Simulation summary

formula & case & theory & remark & ⁶⁷Zn NQCC (C_Q) [MHz] \\
\hline
low-density amorphous InGaZnO$_{4}$ (5.24 g/cm³) & Zn atom (bonded to 4 O; 3.00 Å from the defect) at an O vacancy holding two H (charge +2; as one H on metal and a hydroxyl; the missing O was bonded to 2 In and 2 Zn; nearest metals Zn at 1.9 Å, Zn at 2.0 Å, In at 2.3 Å, In at 2.7 Å and Ga at 3.5 Å) & HSE06 on r2SCAN geometries & such values missed their lab check; a learned potential made the glass & 33.5 \\